DFT results

## Cu3Ni in Pm-3m
PET-OMat-S (machine-learned potential) results
volume: 11.5 Å³/atom

## (11-20) Zn<sub>4</sub>HgSe<sub>3</sub>Te<sub>2</sub> surface in No. 160, film 8.3 angstroms in thickness
GGA-PBE results
ionization energy: 5.30 eV

## BiSbN<sub>2</sub>F<sub>2</sub> in No. 15, neutral bismuth on the antimony site (Bi<sub>Sb</sub>), 24-site supercell, all Δμ = 0 relative to the elemental phases
PET-OMat-S+D3(BJ) (machine-learned potential) results
defect formation energy: 1.85 eV

## V3MoO6 in R3
GGA-PBEsol results
energy of formation: -2.22 eV/atom

## Pb2Be2MgS5 in C2/m, (100) surface, 6.4 Å film
HSE06@PBE results
ionization energy: 5.82 eV

## InBP2 in P3m1
r²SCAN results
volume: 18.1 Å³/atom

## Zr<sub>4</sub>H<sub>7</sub>O in No. 215, substitutional hafnium on the zirconium site (Hf<sub>Zr</sub>), 1 of 8 replaced
GGA-PBE results
lattice constant a: 4.861 Å
mean distance from the doped site to its 8 nearest neighbours: 2.081 Å
change in volume per atom: -0.554 %

## w-BN in P63mc
r2SCAN+rVV10 results
calculated widest gap near the Fermi level: 5.694 eV
calculated gap between filled and empty levels: 5.694 eV
experiment: BN (phase not stated): band gap = 6.4 eV (300 K, indirect)

## L10 PtPd in No. 123
SevenNet-0 (machine-learned potential) results
energy of mixing from Pd and Pt in the Fm-3m structure: -32.63 meV/atom

## MnMgSeTe in No. 6
GGA-PBEsol results
largest spin moment on one atom: 4.164 μB

## (100) Ag<sub>2</sub>CaP<sub>2</sub> surface in No. 139, film 8.4 angstroms in thickness
DFT-LDA results
remark: doubtful
density of states within about 0.2 eV of the Fermi level: 0.273 states/eV per atom

## (11-20) WZrN<sub>2</sub> surface in No. 187, film 5.5 angstroms in thickness
PET-OMAD-S (machine-learned potential) results
surface energy: 1.07 J/m2

## (010) AgMgN surface in No. 62, film 3.6 angstroms in thickness
vdW-DF-C09 results
remark: doubtful: it includes the strain energy of another functional's geometry
surface energy: 1.24 J/m2

## ZrO2 in Pca21, (100) surface, 8.0 Å film
GGA-PBE results
electron affinity: 3.40 eV
experiment: ZrO2 (phase not stated): electron affinity = 2.5 eV

## MoTiN<sub>2</sub> in No. 174, substitutional niobium on the molybdenum site (Nb<sub>Mo</sub>) (site 1 of 3), 16.7% Nb substitution
GGA-PBEsol results
density of states within about 0.4 eV of the Fermi level: 0.182 states/eV per atom

## Sn2S3Se in Pm
rev-vdW-DF2 results
calculated smallest direct gap: 0.968 eV